When a sheet of ZrI2 (Pmn21) (1 layer) is calculated with r2SCAN+rVV10, the IP is 4.34 eV.
We ran HSEsol on a sheet of As2Se3 and found that its electron affinity (EA) is 4.28 eV.
When the neutral Si vacancy in zircon (ZrSiO$_{4}$) (supercell size: 36 atoms, reference: pure elements) is calculated with DFT-PBEsol, the defect formation energy is 15.29 eV.
When a (110)-oriented surface of half-Heusler NiMnSb (d$_{slab}$ = 8.3 Å) is calculated with DFT-PBE (remark: doubtful: the average over energy may be far from the value at the Fermi level itself, and can even change the other way), the electron spin polarization in an energy window around E$_{F}$ is 65.92 %.